DFT results

According to detailed balance with unit sticking on optB88-vdW//rev-vdW-DF2, MoO2I2 adsorbed on Mo(110) (remark: the same calculation in rev-vdW-DF2 missed its lab check on binding energies) has a log10(k_des/s⁻¹) at 200 °C of -46.0, a log10(k_des/s⁻¹) at 300 °C of -34.7 and a log10(k_des/s⁻¹) at 400 °C of -26.9.